Computed values

We ran MACE-MPA-0 (machine-learned potential) on tetragonal Fe6Co2Pd3Ni (space group P4mm) and found that its ΔEf is -0.01 eV per atom.
We ran r2SCAN meta-GGA on hexagonal Cu6InSn (space group P-6m2) and found that its volume is 13.9 Å3/atom.
When orthorhombic TiSi3O8 (space group Immm) is calculated with HSE06 hybrid DFT, the calculated Eg is 3.61 eV.
When LaScAl2 (space group P4/mmm) is calculated with r2SCAN meta-GGA, the ΔEf is -0.44 eV per atom.
When a sheet of monoclinic BiTeSe4 (space group P2/m) (layer count 4) is calculated with HSE06+D3(BJ), the calculated Eg is 0.00 eV.
We ran r2SCAN meta-GGA on F replacing O (F_O) (next to 1 Ge and 1 Si) in monoclinic GeSiN2O (space group Pc) (1/8 substitution) and found that its energy of substitution is 1.32 eV.
When a neutral Ta monovacancy (V_Ta) in cubic TaCo4Ag (space group F-43m) (24-atom supercell) is calculated with r2SCAN-L, the DOS within ~0.4 eV of EF is 1.124 states/eV per atom, the spin polarization P close to the Fermi level is -58.69 %, the total magnetic moment per cell is 20.11 μ_B and the max. atomic spin moment ms is 1.433 μ_B.
When a neutral Te-on-Se antisite (Te_Se) (site 3 of 3) in triclinic Pb7S3Se3Te (space group P1) (28-atom host supercell, chemical potentials taken from the elemental phases) is calculated with r2SCAN+rVV10 (remark: doubtful: it includes the strain energy of another functional's geometry), the formation enthalpy is 0.51 eV.
When the (110) surface of LaYGa2 (space group P4/mmm) (15.3 Å film) is calculated with DFT (PBEsol), the DOS within ~0.2 eV of EF is 0.571 states/eV per atom.
We ran DFT (PBEsol) on monoclinic Ti3PdNi3P4 (space group Pm) and found that its ΔEf is -1.00 eV per atom.
We ran r2SCAN+rVV10 on Ag replacing Ni (Ag_Ni) in tetragonal dinickel boride (space group I4/mcm) (1/16 substitution) and found that its DOS within ~0.4 eV of EF is 0.578 states/eV per atom.
When a neutral Yb-on-Mn antisite (Yb_Mn) in spinel Yb2MnS4 (28-atom host supercell, chemical potentials taken from the elemental phases) is calculated with PET-OMat-S (machine-learned potential), the formation enthalpy is -2.33 eV.